an isolated pair of neutral S and Cs atoms, lowest electronic state found, spin-unrestricted / scalar-relativistic CCSD(T) (remark: unlike r2SCAN's) / net unpaired electron count at an internuclear distance of 0.6 Å 3
Ca + Tc system (two neutral atoms in free space), lowest electronic state found, spin-unrestricted / scalar-relativistic r2SCAN / net unpaired electron count at an internuclear distance of 0.6 Å 1 / net unpaired electron count at an internuclear distance of 0.7 Å 1 / net unpaired electron count at an internuclear distance of 0.8 Å 1 / net unpaired electron count at an internuclear distance of 0.9 Å 1 / net unpaired electron count at an internuclear distance of 1 Å 1 / net unpaired electron count at an internuclear distance of 1.1 Å 1
Ba + Re system (two neutral atoms in free space), lowest electronic state found, spin-unrestricted / scalar-relativistic r2SCAN / net unpaired electron count at an internuclear distance of 1 Å 1 / net unpaired electron count at an internuclear distance of 1.1 Å 1 / net unpaired electron count at an internuclear distance of 1.2 Å 1 / net unpaired electron count at an internuclear distance of 1.3 Å 1 / net unpaired electron count at an internuclear distance of 1.4 Å 1 / net unpaired electron count at an internuclear distance of 1.5 Å 1
Tc + Ta system (two neutral atoms in free space), lowest electronic state found, spin-unrestricted / scalar-relativistic r2SCAN / net unpaired electron count at an internuclear distance of 0.35 Å 0.00 / net unpaired electron count at an internuclear distance of 0.4 Å 2 / net unpaired electron count at an internuclear distance of 0.45 Å 2 / net unpaired electron count at an internuclear distance of 0.5 Å 2 / net unpaired electron count at an internuclear distance of 0.6 Å 2 / net unpaired electron count at an internuclear distance of 0.7 Å 2
an isolated pair of neutral Tl atoms, lowest electronic state found, spin-unrestricted / scalar-relativistic LDA (remark: unlike r2SCAN's) / net unpaired electron count at an internuclear distance of 0.6 Å 4
an isolated pair of neutral Kr and Zr atoms, lowest electronic state found, spin-unrestricted / scalar-relativistic MP2 (remark: unlike r2SCAN's) / net unpaired electron count at an internuclear distance of 1.3 Å 2 / net unpaired electron count at an internuclear distance of 1.4 Å 2 / net unpaired electron count at an internuclear distance of 1.5 Å 2 / net unpaired electron count at an internuclear distance of 1.6 Å 2 / net unpaired electron count at an internuclear distance of 2.2 Å 2 / net unpaired electron count at an internuclear distance of 2.4 Å 2
Pd + Tl system (two neutral atoms in free space), lowest electronic state found, spin-unrestricted / scalar-relativistic r2SCAN / net unpaired electron count at an internuclear distance of 1 Å 3 / net unpaired electron count at an internuclear distance of 1.1 Å 3 / net unpaired electron count at an internuclear distance of 1.2 Å 3 / net unpaired electron count at an internuclear distance of 1.3 Å 1 / net unpaired electron count at an internuclear distance of 1.4 Å 1 / net unpaired electron count at an internuclear distance of 1.5 Å 1
an isolated pair of neutral Ar and Nb atoms, lowest electronic state found, spin-unrestricted / scalar-relativistic PBE0 (remark: unlike r2SCAN's) / net unpaired electron count at an internuclear distance of 0.5 Å 1 / net unpaired electron count at an internuclear distance of 1.4 Å 3 / net unpaired electron count at an internuclear distance of 1.5 Å 3